Calculated properties

According to PBE0@PBE, a sheet of InGaSSe (+0.5% biaxial strain in its plane) has a calculated bandgap of 3.04 eV.

At the r²SCAN level, ThAs2 (space group P4/nmm) shows a calculated bandgap of 0.00 eV.

At the GGA-PBE level, GeO8Ti3 (space group Pm, No. 6) shows a calculated bandgap of 2.93 eV.

According to r²SCAN, As2In3N (space group P3m1, No. 156) (keeping the In3NP2 lattice) has a calculated bandgap of 0.00 eV.

At the PBE+D3 level, C2SiSn (space group P6_3mc, No. 186) (uniaxial [11-20] strain of -0.75%) shows a calculated bandgap of 1.60 eV.

At the revPBE level, face-centered cubic Pd (at a pressure of 7.5 GPa) shows a calculated bandgap of 0.00 eV. In experiments on Pd (Fm-3m) at ambient pressure, the band gap is 0 eV (a metal, no gap).

At the GGA-PBEsol level, SnSi3C4 (space group Amm2) (-0.8% uniaxial strain along [100]) shows a calculated bandgap of 0.67 eV.

According to rev-vdW-DF2, CuP2Se6V (space group C2, No. 5) has a calculated bandgap of 0.00 eV.

According to DFT-LDA, AlBGaN3 (space group P3m1, No. 156) (at a pressure of 12 GPa) has a calculated bandgap of 2.76 eV.

According to GGA-PBEsol, Ge4LiScZn4 (space group P4mm, No. 99) (keeping the LiLaZn4Ge4 lattice) has a calculated bandgap of 0.00 eV.

According to GW (G0W0 from PBEsol), GeSi (space group Pmma, No. 51) has a calculated bandgap of 0.82 eV. In experiments on Si0.5Ge0.5 (alloy, amorphous), the optical gap is 1.43 eV (film, hydrogenated a-Si,Ge:H, about 50 at.% Ge, magnetron sputtered, Tauc plot).

According to r²SCAN, HgMgSe2 (space group P6_3mc, No. 186) (remark: doubtful) has a calculated bandgap of 0.64 eV.

According to GGA-PBEsol, HfNbO8Ti2 (space group P422, No. 89) (-0.8% biaxial strain parallel to (100)) has a calculated bandgap of 0.00 eV.

At the HSE06@PBE level, monoclinic AlNbO4 (space group C2/m, No. 12) shows a calculated bandgap of 5.53 eV.

According to HSE, zinc blende InP (space group F-43m, No. 216) (ε_biax = +2.4% in the (110) plane, all other strains zero) has a calculated bandgap of 0.70 eV. Experimentally, unstrained InP (sphalerite, F-43m) has a band gap of 1.3 eV.

At the GW (G0W0 from PBE) level, MgO3Ti (space group R3m, No. 160) shows a calculated bandgap of 3.25 eV. In the lab, MgO3Ti (geikielite, R-3) shows a band gap of 3.7 eV.

At the PBE0 level, TeZn (space group P6_222, No. 180) shows a calculated bandgap of 1.77 eV. Experiment gives TeZn (F-43m) a band gap of 2.26 eV (298 K).

According to GW (G0W0 from PBE), cubic HfO2 has a calculated bandgap of 5.27 eV. Experimentally, HfO2 (phase not stated) has a band gap of 5.93 eV.

At the PW91 level, C3Ga3In (space group P-6m2, No. 187) shows a calculated bandgap of 0.00 eV.

At the HSE06@PBE level, Se6Sn5Zn (space group R3, No. 146) shows a calculated bandgap of 0.56 eV.

At the GGA-PBE level, Li2MgPb (space group Fm-3m, No. 225) shows a calculated bandgap of 0.00 eV.

At the GFN1-xTB (tight binding) level, GeSi7 (space group R3, No. 146) (ε_biax = -4.5% in the (0001) plane, all other strains zero) shows a calculated bandgap of 0.00 eV.

According to HSE, BrCs2I (space group P4/mmm, No. 123) has a calculated bandgap of 4.67 eV.

At the GLLB-SC level, WMoSe2Te2 (space group Cm) shows a calculated bandgap of 1.24 eV.